First-principles data

Formula, Case, Method, Remark, Triplet → BS singlet spin-state energy ΔE [kJ/mol]
gaseous Ni(hfac)2, hfac: hexafluoroacetylacetonato, ωB97M-V//PBE0-D3(BJ), a ground state's spin is unsure, 1.9